First-principles data

[PBEsol at r2SCAN's lattice] α-quartz O2Si (P3221), Si vacancy next to C incorporated on the Si sublattice (V_{Si}–C_{Si}), defect charge 0, C1 point symmetry (remark: may depend on the cell's size and k-points): ⟨d(C–O)⟩ over 3 O neighbors of the defect C = 1.376 Å, d_min(O–O) at the defect = 1.394 Å
[RPBE at r2SCAN's lattice] sapphire (Al2O3), Hf incorporated on the Al sublattice next to C incorporated on the Al sublattice (Hf_{Al}–C_{Al}), defect charge +2, C3 point symmetry: ⟨d(C–O)⟩ over 3 O neighbors of the defect C = 1.306 Å